When the Nb2Cr2CN(110) surface (P4mm) (thickness t = 4.3 Å) is calculated with DFT (PBEsol), the E_vac − EF is 4.05 eV.
When the NbP(110) surface (I4_1md) (thickness t = 7.1 Å) is calculated with DFT (PBE), the E_vac − EF is 3.95 eV.
When a 2D sheet of WMoVS6 (Cm) (2 monolayers) is calculated with vdW-DF-cx, the E_vac − EF is 5.84 eV.
We ran DFT (PBE) on the AuCuSn2(010) surface (Imm2) (thickness t = 5.3 Å) and found that its E_vac − EF is 4.35 eV.